Simulation summary

PBE gives ZrInN2 (space group P4/mmm) a bulk modulus B of 185 GPa.
SCAN predicts that a neutral Ti-on-Sr antisite (site 1 of 2) in BaSr2Ti2SnO9 (space group P3m1) (30-atom cell, from the pure elements) (remark: doubtful: it includes the strain energy of another functional's geometry) has an energy of formation of 3.2 eV.
PBE0 gives the (010) surface of TiGeO4 (space group Cmmm) (16.1 Å film) a valence band maximum below the vacuum level of 9.2 eV.
PBEsol gives the (100) surface plane of LaScAl2O6 (space group Imm2) (5.3 Å thick film) (remark: doubtful: the cells may differ in a second way, such as a distortion that only some of them made, so their differences needn't come from the stated change) an electron affinity of 1.8 eV.
PBE predicts that neutral Zn on the P site in Mg2ZnPAs (space group P3m1) (calculated in a cell of 30 atoms) has an avg. 1NN radial relaxation around the defect (+ outward, − inward) of 0.008 Å and a largest displacement of a host atom of 0.387 Å.
r2SCAN+rVV10 predicts that a sheet of MoSSe (space group Cm) (1 layer) has a ΔEf of -0.8 eV/atom.
PBEsol gives the (001) surface plane of Li9Al4 (space group C2/m) (5.2 Å thick film) a mean nearest-neighbour (NN) spacing of 2.690 Å, a slab thickness between the outermost nuclei of 4.873 Å and a minimum distance between any two atoms of 2.644 Å.
LDA+U gives W2CrMoO12 (space group Cm) (remark: doubtful) an average electron effective mass of 2.41 mₑ.
PET-OMat-S (machine-learned potential) predicts that Al substituting for Si in Si4GeC3 (space group P-43m) (1 in 16) has a substitutional energy of 0.2 eV.
LDA predicts that MnW3Co2Ni2 (space group Fmm2) has a ΔEf of 0.0 eV/atom.
PBE+D3(BJ) gives a freestanding sheet of GeBi2I2 (space group R-3m) (2-layer stack) a vacuum work function of 4.7 eV.
MACE-MPA-0 (machine-learned potential) gives the (0001) surface plane of ilmenite NiTiO3 (space group R-3) (9.2 Å thick film) a surface energy per unit area of 1.3 J m-2.